First-principles data

Mo₃WS₈ (Imm2), (010)-plane biaxial strain: +1% | PBE+D3(BJ) | largest S–ligand distance in the first coordination shell: 2.414 Å | lattice strain perpendicular to the (010) planes: -0.325 %